monoclinic ZrO2 [P21/c], Ag on Zr's site, charge 0, spin 1/2, about C1 symmetry, nucleus: Zr with 7 O at 2.06 to 2.25 Å, 4.76 Å from the atom with the most spin by r2SCAN on HSE06 geometries (remark: a lower, rearranged state exists) => quadrupolar coupling constant of ⁹¹Zr -32.0 MHz, integrated spin magnetization in the atom's Voronoi volume 0.002 electrons